Computed values

[r2SCAN] HfZr₂Ti₂N₅ (hafnium zirconium titanium nitride) [C2/m], Ta-for-Zr substitution (TaZr), dopant: Ta, 16.7%: average DOS within approximately ±0.4 eV of the Fermi level = 0.371 states/eV per atom
[PBE] Cu3HgC [R-3m], Pb substituting for Hg, 1 in 7: average DOS within approximately ±0.4 eV of the Fermi level = 0.286 states/eV per atom
[PBE] cubic perovskite ScRh₃B, Ti-for-Sc substitution (TiSc), dopant: Ti, 12.5%: average DOS within approximately ±0.4 eV of the Fermi level = 0.506 states/eV per atom
[r²SCAN+rVV10] Mo₃CrN₄ (molybdenum chromium nitride) [P3̄m1], neutral interstitial O (Oᵢ), periodic cell with 32 atoms: average DOS within approximately ±0.4 eV of the Fermi level = 0.385 states/eV per atom, spin polarisation of the electronic states near the Fermi level = 6.10 %, total spin moment m_s of the cell = 5.349 Bohr magnetons, maximum local spin moment = 2.139 Bohr magnetons
[r2SCAN] intermetallic AuAg₃ [P6̄m2]: average DOS within approximately ±0.4 eV of the Fermi level = 0.255 states/eV per atom
[PBE] LiC₆ (lithium carbide) [P6/mmm]: average DOS within approximately ±0.4 eV of the Fermi level = 0.165 states/eV per atom
[PBE] HfZrCN [R3m], neutral C-on-N antisite, 28-atom cell: average DOS within approximately ±0.4 eV of the Fermi level = 0.235 states/eV per atom
[r2SCAN] Ti₃Nb₂N₅ (titanium niobium nitride) [C2/m]: average DOS within approximately ±0.4 eV of the Fermi level = 0.411 states/eV per atom